Simulation summary

r2SCAN-D4//ωB97X-D3(BJ) gives the gas-phase addition of SiH2Cl2 to MoO2F2 to form MoO(SiH2ClO)ClF2 (remark: not checked against measurements) a reaction enthalpy ΔHr (298 K) of -60.8 kJ mol⁻¹.
r2SCAN-D4//ωB97X-D3(BJ) gives the gas-phase silylation reaction RhH(CO)4 + Si2H6 → Rh(SiH3)(CO)4 + SiH4 (remark: not checked against measurements) a reaction enthalpy ΔHr (298 K) of -41.5 kJ mol⁻¹.
ωB97M-V//ωB97X-D3(BJ) gives the gas-phase reaction HfCpCl3 + SiH3OH → Hf(OSiH3)Cl3 + CpH (second reactant: a molecular model of a lone silanol, in its smallest model; surface modeled: silica) (remark: not checked against measurements) a reaction enthalpy ΔHr (298 K) of 6.4 kJ mol⁻¹, a molar Gibbs energy change on reaction at 100 °C and a pressure of 1 bar of -0.1 kJ mol⁻¹, a molar Gibbs energy change on reaction at 200 °C and a pressure of 1 bar of -0.9 kJ mol⁻¹, a molar Gibbs energy change on reaction at 300 °C and a pressure of 1 bar of -1.6 kJ mol⁻¹ and a molar Gibbs energy change on reaction at 400 °C and a pressure of 1 bar of -2.0 kJ mol⁻¹.
CCSD(T)//ωB97X-D3(BJ) predicts that the gas-phase insertion WO2Cl2 + SiH2 → WO2(SiH2Cl)Cl (remark: the same calculation in ωB97M-V missed its lab check on transition metals' reaction enthalpies) has a reaction enthalpy ΔHr (298 K) of -194.1 kJ mol⁻¹.